According to ωB97M-V/SMD//B3LYP-D4, the intermediate in the aqueous oxidation of the Si-H bond of Si(SiH3)F2-H (a cluster model of silicon) by H2O2 with HCl (3 further explicit waters, etchant at 1 mol/L, its parts already together, multistep oxidation; at this point: adduct) has a Si-H Wiberg bond order (bond to the leaving group) of 0.84, an intrinsic atomic orbital charge on the central Si of 1.30 e, an intrinsic atomic orbital charge on the leaving H of -0.21 e and a Si-O Wiberg bond order (new bond) of 0.44.

At the HSE06 level, B(O) in rutile TiO2 (P42/mnm) (remark: an unsure finite-size correction; the host's gap is unsure) shows a transition level below conduction band (+5/+4) of 0.12 eV.

According to r2SCAN with semicore states, an O atom (bonded to 1 In and 2 Zn at 1.94 to 2.14 Å) in amorphous In-Zn oxide (In:Zn = 1:5) (defect-free, quenched sample 5) (remark: such values missed their lab check; a learned potential made the glass) has a quadrupole coupling C_Q of ¹⁷O of 3.89 MHz.

At the RPBE at r2SCAN's lattice level, the Na(Sn)-H(i) complex in alpha-SnO (P4/nmm) (charge 0, C1 symmetry, local vibrational mode: the highest of 3, mainly a stretch of O-H) shows a harmonic wavenumber of 3326 cm-1.

At the optB86b-vdW on r2SCAN geometries level, Fe on Al's site in Ti2AlC (P63/mmc) (remark: not checked against measurements) shows a solution energy (against bulk Fe and bulk Al) of 2.08 eV.

At the HSE06 level, O_i point defect near the interface of a-HfO2 on a-Al2O3 (5.5 Å from interface 1 in a-Al2O3, coordinated by 1 Al and 1 O in the +1 charge state and by 3 Al in the -2 charge state) (remark: one site in one model; a metastable level; not converged with the cell's size; this method missed its lab check) shows a transition level above valence band of amorphous HfO2 (-1/-2) of 1.67 eV, a transition level below conduction band of amorphous HfO2 (-1/-2) of 3.88 eV, a transition level above valence band of amorphous Al2O3 (-1/-2) of 1.61 eV and a transition level below conduction band of amorphous Al2O3 (-1/-2) of 3.82 eV.

At the detailed balance with unit sticking on RPBE//rev-vdW-DF2 level, CH3CH(CH3)NCHCH3* on Al-terminated Ni2Al3(10-11) (remark: the same calculation in rev-vdW-DF2 missed its lab check on binding energies) shows a log10 of the desorption rate constant in s⁻¹ (200 °C) of 8.1, a log10 of the desorption rate constant in s⁻¹ (300 °C) of 10.0 and a log10 of the desorption rate constant in s⁻¹ (400 °C) of 11.2.

According to DD-r2SCAN, C on O's site next to interstitial H in bixbyite In2O3 (Ia-3) (net spin 1 μB at charge +2 and 0 μB at charge +1) (remark: it has rearranged away from the named sites; one charge is never the lowest (negative U); a lower electronic state was found; such values missed their lab check) has a relaxation energy (charge +2, from the geometry of charge +1) of 1.05 eV, a Huang Rhys factor (charge +2, from the geometry of charge +1) of 31, an effective phonon energy (charge +2, along the +2/+1 configuration coordinate) of 30 meV, a relaxation energy (charge +1, from the geometry of charge +2) of 1.10 eV, a Huang Rhys factor (charge +1, from the geometry of charge +2) of 30 and an effective phonon energy (charge +1, along the +2/+1 configuration coordinate) of 33 meV.

According to PBEsol on HSE06 geometries, N on O's site next to interstitial Cu in monoclinic HfO2 (P21/c) (charge +1, spin 1/2, on the O site with 3 Hf at a mean 2.08 Å, about C1 symmetry, nucleus: O with 1 Cu at 1.95 Å and 3 Hf at 2.15 to 2.19 Å, 1.95 Å from the atom with the most spin, mean of 2 alike) has an isotropic ¹⁷O hyperfine coupling a of -42.3 MHz, an axial ¹⁷O hyperfine coupling b (A∥ = a + 2b) of -19.0 MHz, a quadrupole coupling eQVzz/h of ¹⁷O of -3.35 MHz and a net spin on the atom (in its Voronoi cell) of 0.115 electrons.

At the HSE06 ΔSCF level, an N atom (bonded to 4 Ga at 1.86 to 2.01 Å; 3.2 Å from the defect's centre; 6.1 Å into the GaN from the interface at the N face (000-1) of GaN) at an N vacancy (charge +3; 6.2 Å into the GaN from the interface at the N face (000-1) of GaN) in a stack of Al0.25Ga0.75N coherently grown on (0001)-oriented GaN (remark: atoms' shifts narrowly missed their lab check; one small model of the interface; the alloy is an ordered stand-in) shows a core-level N 1s binding-energy shift (relative to the mean line inside the GaN without the defect) of 1.29 eV.

At the r2SCAN+rVV10//rev-vdW-DF2 level, CO2 adsorbed on Al-terminated NiAl(100) (remark: the same calculation in rev-vdW-DF2 missed its lab check) shows an adsorption energy (negative if bound) of -2.40 eV and a formation energy (against H2O(g), CH4(g) and H2(g)) of -0.08 eV.

At the ωB97X-D3(BJ) level, the transition state of the gas-phase silylation Mo(CH2CHCH2)Cp(CO)2 + SiHCl3 → Mo(SiCl3)Cp(CO)2 + CH3CHCH2 (via the spin-singlet route) shows a H-C distance (forming bond) of 1.66 Å and a H-C Mayer bond order (forming bond) of 0.23.

At the LAK on r2SCAN geometries level, a Ga atom (bonded to 5 O at 1.84 to 2.22 Å) in amorphous indium-gallium oxide (1:2 In:Ga) (pristine structure from quench run 4) (remark: such values missed their lab check; a learned potential made the glass) shows a quadrupole coupling C_Q of ⁷¹Ga of -17.7 MHz.

According to r2SCAN+rVV10, Mo(211) slab, initially bare, with S surface coverage of 16.5 atoms per square nanometre (cell area 0.97 nm²) (remark: a rebuilt layer, which a real surface needn't reach; r2SCAN+rVV10's magnetism here may be an artefact) has a number of broken back bonds in the cell of 24.

At the r2SCAN on r2SCAN+rVV10 geometries level, a Cl atom (bonded to Mo, and to Si of the surface) of intact adsorbed MoOCl4 on Si(100)-(2×1) with two H atoms per dimer, one at each end (adsorbate coverage of 0.85 per nm²) (remark: partly dissociated, with a bond stretched by over 18%; at best metastable, as a reacted form is lower; a bond of the surface opens) shows a Bader charge of Cl (ground state) of -0.71 e, a Bader charge of Cl (with the core hole, counting its charge) of -0.04 e and an adsorbate's gain of Bader electrons with the core hole (which overstates the charge transfer) of 0.18.

At the r2SCAN+rVV10 level, acetic acid adsorbed on bare Cu(110) (coverage 0.93 per nm², intact) shows a deformation energy of the surface of 0.03 eV, a deformation energy of the adsorbate of 0.08 eV, an interaction energy of the deformed adsorbate and surface of -1.04 eV and a nonlocal dispersion term of the adsorption energy of -0.25 eV.

At the r²SCAN level, an added Mn atom in a-HfSiO4 (in charge state +1, E_F = (E_VBM + E_CBM)/2, averaged over the most favourable site per cell) (remark: not checked against measurements; a learned potential made the glass; charge or spin leaves the guest in some cells) shows a solution energy (against bulk Mn) of 0.27 eV and a solution energy (against a free Mn atom) of -2.95 eV.

At the r²SCAN level, a Ga atom (bonded to 4 O; 3.15 Å from the defect) at interstitial H (charge -1; as H on metal; nearest metals Zn at 1.6 Å, Zn at 1.9 Å, Ga at 2.5 Å, Zn at 2.6 Å and Ga at 3.0 Å) in amorphous In-Ga-Zn oxide (In:Ga:Zn = 1:1:2) (remark: not checked against measurements; a learned potential made the glass; usually not the lowest form at this charge; without the cell's charged background, about 0.2 eV higher per unit of positive charge; with the core hole its sign may differ) shows an initial-state Ga 1s binding-energy shift (relative to its element's mean in the defect-free film) of -0.04 eV and an initial-state Ga 1s binding-energy shift (relative to the same atom without the defect) of 0.03 eV.

At the r2SCAN+rVV10//rev-vdW-DF2 level, SiHCl2 adsorbed on the PF3-precovered (4.3 nm⁻²), Co/Si-terminated CoSi(100) surface (A = 1.17 nm²) (remark: the same calculation in rev-vdW-DF2 missed its lab check on clean surfaces; the slab's lower magnetic state isn't used) shows a formation energy (against HCl(g), SiH4(g) and H2(g)) of -2.61 eV and a change in adsorption energy from the clean surface (positive if weaker) of 0.80 eV.

According to HSE06-D3(BJ), the band of the bend of NH bonded to two Si (the higher in wavenumber of 2 such; 2 modes per cell) at the reacting site before the step O-H* + HfCl4 → O-HfCl3* + HCl on β-Si3N4(0001) with OH and NH coverages of 6.0 and 6.0 nm⁻² (simulation cell of 1.5 nm²) (remark: not checked against measurements) has an infrared intensity (per cell, field normal to the surface) of 34 km/mol.

At the ωB97X-D3(BJ) level, gaseous triplet RuH2(O)(PF3)3 (remark: a species has a lower, rearranged form; a species is a high-lying triplet, not what would really form) shows a dipole moment of 1.31 D.

According to r²SCAN, an O atom (bonded to 3 Ga; 2.91 Å from the defect) at an O vacancy (charge +2; the missing O was bonded to 2 Ga and 1 Zn; nearest metals Zn at 1.7 Å, Ga at 2.2 Å, Ga at 2.6 Å, Ga at 3.1 Å and Zn at 3.1 Å) in amorphous Ga-Zn oxide (Ga:Zn = 2:1) (remark: not checked against measurements; a learned potential made the glass; includes a lasting rearrangement of the glass; without the cell's charged background, about 0.2 eV higher per unit of positive charge; with the core hole its sign may differ) has an initial-state O 1s binding-energy shift (relative to its element's mean in the defect-free film) of -0.40 eV and an initial-state O 1s binding-energy shift (relative to the same atom without the defect) of -0.03 eV.

According to rev-vdW-DF2, the reaction CH3F* → CH3* + F* on Mo/Si-terminated tetragonal MoSi2(110) has a C-F distance in the transition state (breaking bond) of 2.01 Å, a magnitude of the transition state's imaginary frequency (rigid slab) of 377 cm-1, a net Bader charge on the adsorbate in the transition state of -0.39 e and a zero-point correction to the forward barrier of -0.14 eV.

At the RPBE//rev-vdW-DF2 level, I* on Si-terminated MnP-type RhSi(011), axes b < a < c, pre-covered by 20.2 Rh/nm² (A = 1.58 nm²) (remark: the same calculation in rev-vdW-DF2 missed its lab check on clean surfaces) shows an adsorption energy (negative if bound) of -2.95 eV and a change in adsorption energy from the clean surface (positive if weaker) of -1.04 eV.

At the PBEsol on HSE06 geometries level, a vanadium-for-germanium substitution in argutite (GeO2) (charge 0, spin 1/2, about D2h symmetry, nucleus: V with 6 O at 1.91 to 1.92 Å, part of the defect and with the most spin) (remark: transition-metal guests' couplings missed their lab check; the orbital term is left out, and may be large) shows an isotropic ⁵¹V hyperfine coupling a of -91.4 MHz and an axial ⁵¹V hyperfine coupling b (A∥ = a + 2b) of -98.0 MHz.

According to DD-PBE0 on HSE06 geometries, the Ga(Al)-Si(Al) complex in θ-Al2O3 (C2/m) (charge 0, spin 1/2, on the Al site with 4 O at a mean 1.77 Å and the Al site with 4 O at a mean 1.77 Å, about C1 symmetry, nucleus: O with 1 Si at 1.68 Å and 2 Al at 1.90 to 1.95 Å, 1.68 Å from the atom with the most spin) (remark: this charge is never the stable one) has an isotropic ¹⁷O hyperfine coupling a of -88.8 MHz, an axial ¹⁷O hyperfine coupling b (A∥ = a + 2b) of -7.30 MHz and a net spin on the atom (in its Voronoi cell) of 0.062 electrons.

At the HSE06 level, a missing In atom near the Al2O3/InP(001) interface, In-terminated on the InP side (0.2 Å deep in InP, measured from interface 1 (upper cation-terminated (001) face of InP against Al2O3), 3 O + 2 P neighbours) (remark: one site in one model; the defect moves or rebonds away from this site; includes a wider rearrangement of the stack; this method missed its lab check) shows an effective correlation energy U (charge +2) of -1.65 eV and an effective correlation energy U (charge +1) of 3.24 eV.

According to LAK with a full core hole on r2SCAN geometries, the mean spectrum of 8 random O atoms in amorphous In-Ga-Zn oxide (In:Ga:Zn = 2:1:3) (defect-free, quenched sample 4, 1 eV broadening, energy scale calibrated to ZnO's measured peak) (remark: such values missed their lab check; a learned potential made the glass) has an onset of the O K-edge absorption (where the cross-section reaches 0.25 Mb) of 531.59 eV, a centroid of the O K-edge absorption (over 528 to 548 eV) of 538.33 eV, a peak energy of the O K-edge absorption (1st of 2 peaks) of 533.2 eV and a peak energy of the O K-edge absorption (2nd of 2 peaks) of 537.3 eV.

According to r2SCAN+rVV10, ZrCp(NMe2)3 adsorbed on bare NiSi(010), in the setting Pnma, whose b is the shortest axis (coverage 0.44 per nm², intact) (remark: partly dissociated, with a bond stretched by over 18%; the thin slab distorts; the surface is metastable, as it has a lower form) has a deformation energy of the surface of 0.37 eV, a deformation energy of the adsorbate of 3.99 eV and an interaction energy of the deformed adsorbate and surface of -7.38 eV.

At the transition-state theory on r2SCAN+rVV10 level, the ligand transfer F* + SiF3Cl → Cl* + SiF4, which hands Cl to a top Ga atom (originally bonded to 3 F and 2 O) on fluorinated β-Ga2O3(010), with 11.6 F per nm² (1.37 nm² cell) (remark: this method missed its lab check on barriers; the barrier may be largely the molecule's release from another site; the surface is metastable, as it has a lower form) shows a log10 of the rate of crossing the barrier in s⁻¹ (from the gas at 1 Torr, per free site, 250 °C) of 3.8, a log10 of the rate of crossing the barrier in s⁻¹ (from the gas at 1 Torr, per free site, 350 °C) of 3.2, a log10 of the rate constant of crossing the barrier in s⁻¹ (from the adsorbed state, 150 °C) of 7.1, a log10 of the rate constant of crossing the barrier in s⁻¹ (from the adsorbed state, 250 °C) of 8.2 and a log10 of the rate constant of crossing the barrier in s⁻¹ (from the adsorbed state, 350 °C) of 8.9.

At the PBEsol level, the band of the symmetric C-H stretch of CH3 bonded to Ir (one mode per cell) at the reacting site after the step GaMe3 → GaMe2* + Me* on clean (111) surface of iridium (simulation cell of 1.0 nm²) (remark: such values missed their lab check in r2SCAN+rVV10; the product may have lower forms) shows a harmonic wavenumber of 2921 cm-1.

At the r2SCAN+rVV10 level, w-GaN:Cr with Cr at 4.17% of cation sites (relaxed lattice parameters and positions (zero stress), one Ga46Cr2N48 SQS, no configurational averaging) shows an effective coordination number of Ga of 4.0, a mean bond length of Ga of 1.945 Å, an effective coordination number of Cr of 4.0, a mean bond length of Cr of 1.966 Å, an effective coordination number of N of 4.0 and a mean bond length of N of 1.945 Å.